Relaxed structures from a DFT study of HCOO adsorbed on Ir(111) precovered with 7.8 CO per nm²

They can include metastable forms and reference structures, such as a clean host or a free molecule. Learned potentials proposed many of the starting structures, and made any amorphous part.

A slab (C9HIr96O10), relaxed in rev-vdW-DF2 with the first 64 atoms held:
116
Lattice="10.9144 0 0 -5.4572 9.4522 0 0 0 27.5" pbc="T T F"
Ir 1.364 0.788 6
Ir 4.093 0.788 6
Ir 6.822 0.788 6
Ir 9.55 0.788 6
Ir 0 3.151 6
Ir 2.729 3.151 6
Ir 5.457 3.151 6
Ir 8.186 3.151 6
Ir -1.364 5.514 6
Ir 1.364 5.514 6
Ir 4.093 5.514 6
Ir 6.822 5.514 6
Ir -2.729 7.877 6
Ir 0 7.877 6
Ir 2.729 7.877 6
Ir 5.457 7.877 6
Ir 0 0 8.228
Ir 2.729 0 8.228
Ir 5.457 0 8.228
Ir 8.186 0 8.228
Ir -1.364 2.363 8.228
Ir 1.364 2.363 8.228
Ir 4.093 2.363 8.228
Ir 6.822 2.363 8.228
Ir -2.729 4.726 8.228
Ir 0 4.726 8.228
Ir 2.729 4.726 8.228
Ir 5.457 4.726 8.228
Ir -4.093 7.089 8.228
Ir -1.364 7.089 8.228
Ir 1.364 7.089 8.228
Ir 4.093 7.089 8.228
Ir 0 1.575 10.456
Ir 2.729 1.575 10.456
Ir 5.457 1.575 10.456
Ir 8.186 1.575 10.456
Ir -1.364 3.938 10.456
Ir 1.364 3.938 10.456
Ir 4.093 3.938 10.456
Ir 6.822 3.938 10.456
Ir -2.729 6.301 10.456
Ir 0 6.301 10.456
Ir 2.729 6.301 10.456
Ir 5.457 6.301 10.456
Ir -4.093 8.665 10.456
Ir -1.364 8.665 10.456
Ir 1.364 8.665 10.456
Ir 4.093 8.665 10.456
Ir 1.364 0.788 12.684
Ir 4.093 0.788 12.684
Ir 6.822 0.788 12.684
Ir 9.55 0.788 12.684
Ir 0 3.151 12.684
Ir 2.729 3.151 12.684
Ir 5.457 3.151 12.684
Ir 8.186 3.151 12.684
Ir -1.364 5.514 12.684
Ir 1.364 5.514 12.684
Ir 4.093 5.514 12.684
Ir 6.822 5.514 12.684
Ir -2.729 7.877 12.684
Ir 0 7.877 12.684
Ir 2.729 7.877 12.684
Ir 5.457 7.877 12.684
Ir 0.024 -0.001 14.882
Ir 5.447 0.009 14.902
Ir 8.178 0.014 14.882
Ir 9.557 2.348 14.878
Ir 1.39 2.366 14.906
Ir 4.09 2.359 14.95
Ir 6.818 2.357 14.934
Ir 0.018 4.724 14.874
Ir 5.455 4.7 14.911
Ir 8.181 4.717 14.897
Ir -4.078 7.095 14.904
Ir -1.371 7.095 14.907
Ir 1.371 7.088 14.877
Ir 4.089 7.072 14.877
Ir 2.728 4.718 14.954
Ir -2.717 9.447 14.957
Ir 0.007 1.567 17.027
Ir -1.343 3.933 17.009
Ir 0.003 6.29 17.029
Ir 5.451 6.308 17.019
Ir 1.387 8.664 17.024
Ir 4.099 8.66 17.018
Ir 6.859 3.957 17.097
Ir -2.716 6.266 17.092
Ir 2.712 1.563 17.249
Ir 5.501 1.563 17.259
Ir 8.257 1.559 17.288
Ir 1.314 3.954 17.287
Ir 4.119 3.969 17.278
Ir 2.727 6.36 17.29
Ir -4.138 8.631 17.301
Ir -1.326 8.607 17.287
C 2.596 1.523 19.095
C 5.644 1.527 19.102
C 8.614 1.529 19.101
C 0.945 4.043 19.097
C 4.161 4.144 19.116
C 2.656 6.743 19.099
C -1.134 8.352 19.11
C -4.456 8.452 19.112
O 7.021 4.091 19.209
O -2.75 6.051 19.207
C 7.609 5.064 19.768
O 2.528 1.492 20.249
O 8.875 1.513 20.228
O 0.698 4.125 20.225
O 2.599 7.001 20.225
O -1.003 8.192 20.246
O -4.678 8.325 20.241
O 5.732 1.506 20.254
O 4.161 4.269 20.265
H 7.637 5.048 20.873

A slab (C9HIr96O10), relaxed in rev-vdW-DF2 with the first 64 atoms held:
116
Lattice="10.9144 0 0 -5.4572 9.4522 0 0 0 27.5" pbc="T T F"
Ir 1.364 0.788 6
Ir 4.093 0.788 6
Ir 6.822 0.788 6
Ir 9.55 0.788 6
Ir 0 3.151 6
Ir 2.729 3.151 6
Ir 5.457 3.151 6
Ir 8.186 3.151 6
Ir -1.364 5.514 6
Ir 1.364 5.514 6
Ir 4.093 5.514 6
Ir 6.822 5.514 6
Ir -2.729 7.877 6
Ir 0 7.877 6
Ir 2.729 7.877 6
Ir 5.457 7.877 6
Ir 0 0 8.228
Ir 2.729 0 8.228
Ir 5.457 0 8.228
Ir 8.186 0 8.228
Ir -1.364 2.363 8.228
Ir 1.364 2.363 8.228
Ir 4.093 2.363 8.228
Ir 6.822 2.363 8.228
Ir -2.729 4.726 8.228
Ir 0 4.726 8.228
Ir 2.729 4.726 8.228
Ir 5.457 4.726 8.228
Ir -4.093 7.089 8.228
Ir -1.364 7.089 8.228
Ir 1.364 7.089 8.228
Ir 4.093 7.089 8.228
Ir 0 1.575 10.456
Ir 2.729 1.575 10.456
Ir 5.457 1.575 10.456
Ir 8.186 1.575 10.456
Ir -1.364 3.938 10.456
Ir 1.364 3.938 10.456
Ir 4.093 3.938 10.456
Ir 6.822 3.938 10.456
Ir -2.729 6.301 10.456
Ir 0 6.301 10.456
Ir 2.729 6.301 10.456
Ir 5.457 6.301 10.456
Ir -4.093 8.665 10.456
Ir -1.364 8.665 10.456
Ir 1.364 8.665 10.456
Ir 4.093 8.665 10.456
Ir 1.364 0.788 12.684
Ir 4.093 0.788 12.684
Ir 6.822 0.788 12.684
Ir 9.55 0.788 12.684
Ir 0 3.151 12.684
Ir 2.729 3.151 12.684
Ir 5.457 3.151 12.684
Ir 8.186 3.151 12.684
Ir -1.364 5.514 12.684
Ir 1.364 5.514 12.684
Ir 4.093 5.514 12.684
Ir 6.822 5.514 12.684
Ir -2.729 7.877 12.684
Ir 0 7.877 12.684
Ir 2.729 7.877 12.684
Ir 5.457 7.877 12.684
Ir 8.192 0.003 14.878
Ir 1.355 2.35 14.904
Ir 4.1 2.363 14.878
Ir 6.84 2.37 14.897
Ir 9.545 2.362 14.947
Ir -0.019 4.718 14.889
Ir 2.738 4.736 14.889
Ir 5.476 4.738 14.903
Ir -4.082 7.085 14.941
Ir -1.376 7.089 14.904
Ir 1.358 7.08 14.883
Ir 4.088 7.073 14.899
Ir -5.445 9.441 14.908
Ir -2.72 9.448 14.95
Ir -0.008 9.45 14.877
Ir 8.18 4.716 14.953
Ir 5.474 1.569 17.02
Ir 1.382 3.945 17.025
Ir 4.094 3.942 17.027
Ir 0.015 6.291 17.028
Ir 4.069 8.643 17.021
Ir 1.376 8.654 17.025
Ir 0.029 1.543 17.109
Ir -4.098 8.682 17.108
Ir 8.188 1.511 17.272
Ir 2.766 1.622 17.265
Ir -1.304 3.924 17.286
Ir 6.797 3.906 17.275
Ir -2.704 6.31 17.253
Ir 2.682 6.29 17.303
Ir 5.427 6.315 17.269
Ir -1.301 8.675 17.287
C 8.112 1.157 19.087
C 2.912 1.966 19.073
C 6.581 3.725 19.102
C -1.042 3.913 19.117
C 2.312 6.28 19.114
C -2.667 6.358 19.101
C 5.257 6.403 19.105
C -0.977 8.762 19.104
O 0.037 1.295 19.223
O -4.224 8.818 19.225
C 0.592 0.305 19.783
O 8.062 0.906 20.215
O 3.016 2.185 20.205
O 6.446 3.603 20.244
O 2.042 6.275 20.238
O -0.754 8.843 20.236
O -0.873 3.911 20.26
O -2.649 6.373 20.256
O 5.131 6.46 20.253
H 0.518 0.262 20.885

A slab (C9HIr96O10), relaxed in rev-vdW-DF2 with the first 64 atoms held:
116
Lattice="10.9144 0 0 -5.4572 9.4522 0 0 0 27.5" pbc="T T F"
Ir 1.364 0.788 6
Ir 4.093 0.788 6
Ir 6.822 0.788 6
Ir 9.55 0.788 6
Ir 0 3.151 6
Ir 2.729 3.151 6
Ir 5.457 3.151 6
Ir 8.186 3.151 6
Ir -1.364 5.514 6
Ir 1.364 5.514 6
Ir 4.093 5.514 6
Ir 6.822 5.514 6
Ir -2.729 7.877 6
Ir 0 7.877 6
Ir 2.729 7.877 6
Ir 5.457 7.877 6
Ir 0 0 8.228
Ir 2.729 0 8.228
Ir 5.457 0 8.228
Ir 8.186 0 8.228
Ir -1.364 2.363 8.228
Ir 1.364 2.363 8.228
Ir 4.093 2.363 8.228
Ir 6.822 2.363 8.228
Ir -2.729 4.726 8.228
Ir 0 4.726 8.228
Ir 2.729 4.726 8.228
Ir 5.457 4.726 8.228
Ir -4.093 7.089 8.228
Ir -1.364 7.089 8.228
Ir 1.364 7.089 8.228
Ir 4.093 7.089 8.228
Ir 0 1.575 10.456
Ir 2.729 1.575 10.456
Ir 5.457 1.575 10.456
Ir 8.186 1.575 10.456
Ir -1.364 3.938 10.456
Ir 1.364 3.938 10.456
Ir 4.093 3.938 10.456
Ir 6.822 3.938 10.456
Ir -2.729 6.301 10.456
Ir 0 6.301 10.456
Ir 2.729 6.301 10.456
Ir 5.457 6.301 10.456
Ir -4.093 8.665 10.456
Ir -1.364 8.665 10.456
Ir 1.364 8.665 10.456
Ir 4.093 8.665 10.456
Ir 1.364 0.788 12.684
Ir 4.093 0.788 12.684
Ir 6.822 0.788 12.684
Ir 9.55 0.788 12.684
Ir 0 3.151 12.684
Ir 2.729 3.151 12.684
Ir 5.457 3.151 12.684
Ir 8.186 3.151 12.684
Ir -1.364 5.514 12.684
Ir 1.364 5.514 12.684
Ir 4.093 5.514 12.684
Ir 6.822 5.514 12.684
Ir -2.729 7.877 12.684
Ir 0 7.877 12.684
Ir 2.729 7.877 12.684
Ir 5.457 7.877 12.684
Ir 0.021 0.012 14.891
Ir 2.75 0.008 14.914
Ir 1.372 2.349 14.906
Ir 4.099 2.354 14.947
Ir 6.802 2.369 14.913
Ir 9.554 2.352 14.874
Ir 0.017 4.729 14.878
Ir 2.743 4.713 14.881
Ir 5.457 4.728 14.946
Ir 8.183 4.729 14.901
Ir -4.075 7.086 14.911
Ir -1.346 7.091 14.94
Ir 1.354 7.093 14.897
Ir 4.095 7.08 14.87
Ir 0 9.443 14.948
Ir 2.714 9.445 14.874
Ir 8.204 1.57 17.021
Ir -1.339 3.909 17.014
Ir 1.363 3.93 17.029
Ir 2.742 6.292 17.025
Ir -4.095 8.67 17.038
Ir 4.105 8.671 17.014
Ir 6.868 3.939 17.105
Ir -2.724 6.265 17.1
Ir -0.044 1.565 17.301
Ir 2.699 1.57 17.272
Ir 5.503 1.582 17.265
Ir 4.08 3.971 17.271
Ir 0.03 6.234 17.271
Ir 5.452 6.355 17.271
Ir -1.379 8.631 17.269
Ir 1.434 8.644 17.279
C -0.415 1.601 19.111
C 2.538 1.573 19.112
C 5.646 1.621 19.109
C 3.948 4.168 19.105
C 0.174 5.881 19.082
C 5.385 6.779 19.068
C -1.409 8.503 19.113
C 1.805 8.538 19.09
O 7.087 4.032 19.216
O -2.716 6.013 19.219
C 7.687 4.997 19.775
O -0.686 1.631 20.235
O 3.864 4.309 20.25
O 0.277 5.632 20.207
O 5.342 7.061 20.191
O 2.053 8.458 20.217
O 2.432 1.579 20.263
O 5.721 1.627 20.261
O -1.396 8.427 20.266
H 7.763 4.953 20.877

A slab (C8Ir96O8), relaxed in rev-vdW-DF2 with the first 64 atoms held:
112
Lattice="10.9144 0 0 -5.4572 9.4522 0 0 0 27.5" pbc="T T F"
Ir 1.364 0.788 6
Ir 4.093 0.788 6
Ir 6.822 0.788 6
Ir 9.55 0.788 6
Ir 0 3.151 6
Ir 2.729 3.151 6
Ir 5.457 3.151 6
Ir 8.186 3.151 6
Ir -1.364 5.514 6
Ir 1.364 5.514 6
Ir 4.093 5.514 6
Ir 6.822 5.514 6
Ir -2.729 7.877 6
Ir 0 7.877 6
Ir 2.729 7.877 6
Ir 5.457 7.877 6
Ir 0 0 8.228
Ir 2.729 0 8.228
Ir 5.457 0 8.228
Ir 8.186 0 8.228
Ir -1.364 2.363 8.228
Ir 1.364 2.363 8.228
Ir 4.093 2.363 8.228
Ir 6.822 2.363 8.228
Ir -2.729 4.726 8.228
Ir 0 4.726 8.228
Ir 2.729 4.726 8.228
Ir 5.457 4.726 8.228
Ir -4.093 7.089 8.228
Ir -1.364 7.089 8.228
Ir 1.364 7.089 8.228
Ir 4.093 7.089 8.228
Ir 0 1.575 10.456
Ir 2.729 1.575 10.456
Ir 5.457 1.575 10.456
Ir 8.186 1.575 10.456
Ir -1.364 3.938 10.456
Ir 1.364 3.938 10.456
Ir 4.093 3.938 10.456
Ir 6.822 3.938 10.456
Ir -2.729 6.301 10.456
Ir 0 6.301 10.456
Ir 2.729 6.301 10.456
Ir 5.457 6.301 10.456
Ir -4.093 8.665 10.456
Ir -1.364 8.665 10.456
Ir 1.364 8.665 10.456
Ir 4.093 8.665 10.456
Ir 1.364 0.788 12.684
Ir 4.093 0.788 12.684
Ir 6.822 0.788 12.684
Ir 9.55 0.788 12.684
Ir 0 3.151 12.684
Ir 2.729 3.151 12.684
Ir 5.457 3.151 12.684
Ir 8.186 3.151 12.684
Ir -1.364 5.514 12.684
Ir 1.364 5.514 12.684
Ir 4.093 5.514 12.684
Ir 6.822 5.514 12.684
Ir -2.729 7.877 12.684
Ir 0 7.877 12.684
Ir 2.729 7.877 12.684
Ir 5.457 7.877 12.684
Ir 5.454 0.002 14.886
Ir 8.19 0.004 14.883
Ir 1.366 2.359 14.884
Ir 4.093 2.359 14.899
Ir 6.838 2.37 14.911
Ir 9.534 2.369 14.912
Ir -0.018 4.72 14.89
Ir 2.743 4.737 14.895
Ir 5.473 4.741 14.921
Ir -4.079 7.074 14.913
Ir -1.371 7.087 14.905
Ir 1.363 7.083 14.887
Ir 4.088 7.074 14.905
Ir -5.445 9.441 14.883
Ir -2.71 9.448 14.927
Ir 8.18 4.714 14.963
Ir 0.022 1.539 17.046
Ir 5.463 1.571 17.037
Ir 1.385 3.934 17.026
Ir 4.083 3.927 17.046
Ir 0.02 6.291 17.03
Ir 1.382 8.658 17.033
Ir 4.108 8.669 17.032
Ir -4.106 8.684 17.056
Ir 8.203 1.513 17.282
Ir 2.718 1.595 17.308
Ir -1.298 3.912 17.284
Ir 6.792 3.908 17.284
Ir -2.702 6.316 17.252
Ir 2.691 6.292 17.296
Ir 5.442 6.33 17.274
Ir -1.312 8.681 17.286
C 8.223 1.181 19.103
C 2.588 1.765 19.14
C -0.98 3.81 19.105
C 6.574 3.755 19.113
C 2.379 6.267 19.118
C -2.612 6.356 19.099
C 5.344 6.58 19.103
C -0.958 8.787 19.098
O 8.24 0.952 20.235
O -0.771 3.732 20.239
O 5.276 6.756 20.244
O -0.716 8.882 20.225
O 2.495 1.876 20.287
O 6.435 3.658 20.257
O 2.152 6.248 20.251
O -2.551 6.362 20.253
